Within ωB97M-V/SMD//B3LYP-D4 with no outer waters, [As(C3H2O4)(OH)4]⁻ dissolved in water (trigonal bipyramidal, singlet, ligand bound by 1 carboxyl O; ligand, in any protonation state: malonate) is found to have a Wiberg bond index between As and the carboxyl O of the ligand of 0.43, a minimum As–OH Wiberg bond order of 0.70 and a maximum As–OH Wiberg bond index of 0.83.